When MnCo2Ge in Fm-3m (-1.5% biaxial strain in the (001) plane) is calculated with DFT (LDA), the magnetic moment is 1.25 μB per atom. Measurements on unstrained MnCo2Ge (L2_1, Fm-3m) find a saturation moment per atom of 1.21 μB.